{"formula": "a-In-Ga-O (cation ratio In:Ga = 1:1)", "case": "O atom (neighbours Ga at 1.83 Å (which has 4 O), Ga at 1.90 Å (4 O), In at 2.13 Å (6 O)), undefected host, quenched structure no. 6", "xc": "r2SCAN ΔSCF", "remark": "not checked against measurements; a learned potential made the glass", "core-level O 1s binding-energy shift (relative to its element's mean in the defect-free film) [eV]": 0.14}
{"formula": "hydroxylated α-Al2O3(0001), with 15.3 bridging OH per nm²", "case": "band of the O-H stretch of hydrogen-bonded OH bonded to two Al and Hf (one mode per cell) at the reacting site after the step O-H* + O-Hf(OH)3* → (O)2Hf(OH)2* + H2O (earlier: HfCl4 binds at O-H and loses Cl as HCl, then H2O replaces the grafted group's Cl with OH, releasing HCl (three times)), 1.4 nm² cell", "xc": "rev-vdW-DF2", "remark": "the product may have lower forms", "mean length of the stretching bonds [Å]": 0.993}
{"formula": "otherwise H-covered Si(111)", "case": "band of the B-H stretch of BH3 bonded to Si (the higher in wavenumber of 2 such; one mode per cell) at the reacting site after the step B2H6(g) → BH3* + BH3(g) (at two neighbouring top atoms (bare Si and bare Si)), 1.2 nm² cell", "xc": "rev-vdW-DF2", "remark": "the product may have lower forms", "harmonic wavenumber [cm-1]": 2397}
{"formula": "Br-substituted rutile SnO2(110) (initially bare, 2.3 O/nm² replaced, 2 Br per O)", "case": "1.29 nm² supercell", "xc": "HSE06//r2SCAN+rVV10", "remark": "sensitive to the slab's thickness", "highest occupied level of the slab's upper half (relative to vacuum) [eV]": -7.87, "lowest unoccupied level of the slab's upper half (relative to vacuum) [eV]": -5.50}